O diffusion along the Σ9 (111)/(-1-15)[1-10] asymmetric tilt grain boundary in fcc Cu was studied in DFT-r2SCAN (remark: this method missed its lab check), where its segregation energy from the Cu lattice interior, most stable bulk site as reference (negative = stable segregation) equals -0.83 eV.